AlInAg2Se4 [I-4], excess electron self-trapped as a small polaron; r2SCAN+rVV10 (remark: no self-trapped carrier was found); trapping energy 0.00 eV
half-Heusler PtYSb, excess electron self-trapped as a small polaron; r²SCAN (remark: no self-trapped carrier was found); trapping energy 0.00 eV
Mo10Ag6O33 [P-1], excess electron self-trapped as a small polaron; r²SCAN; trapping energy 0.36 eV; level below conduction band 0.97 eV; distortion energy 0.61 eV; hopping barrier 0.13 eV
PbC12N4H10Br2 [P-1], excess electron self-trapped as a small polaron; r2SCAN+rVV10 (remark: no self-trapped carrier was found); trapping energy 0.00 eV
AlSrF5 [P21/c], small hole polaron; r²SCAN; trapping energy 1.99 eV; level above valence band 4.68 eV; distortion energy 2.69 eV
C12H16CaK2N12O16 [C2/m], small hole polaron; r2SCAN+rVV10; trapping energy 0.64 eV; level above valence band 1.62 eV; distortion energy 0.98 eV; hopping barrier 0.19 eV
RhSbAs [P21/c], excess electron self-trapped as a small polaron; r²SCAN (remark: no self-trapped carrier was found); trapping energy 0.00 eV
AuGeAs [C2], small hole polaron; r²SCAN (remark: no self-trapped carrier was found); trapping energy 0.00 eV
MgCa2As2 [Cmc21], excess electron self-trapped as a small polaron; r2SCAN+rVV10 (remark: no self-trapped carrier was found); trapping energy 0.00 eV
WCoLa3O6S3 [P63/m], small hole polaron; r²SCAN; trapping energy 0.32 eV; level above valence band 0.72 eV; distortion energy 0.40 eV; hopping barrier 0.08 eV
AlBeLa3S7 [P63], small hole polaron; r²SCAN; trapping energy 0.01 eV; level above valence band 0.76 eV; distortion energy 0.75 eV
HgAg2SiS4 [I-42m], small hole polaron; r²SCAN (remark: no self-trapped carrier was found); trapping energy 0.00 eV
Al3AgAs2Se2 [P-4m2], excess electron self-trapped as a small polaron; r²SCAN (remark: no self-trapped carrier was found); trapping energy 0.00 eV
CaTa2O21P6 [C2/m], small hole polaron; r²SCAN; trapping energy 1.19 eV; level above valence band 2.67 eV; distortion energy 1.48 eV
W2MoSe6 [P-6m2], self-trapped electron; r2SCAN+rVV10 (remark: no self-trapped carrier was found); trapping energy 0.00 eV
Cd2Na3AsO6 [C2/m], excess electron self-trapped as a small polaron; r²SCAN (remark: no self-trapped carrier was found); trapping energy 0.00 eV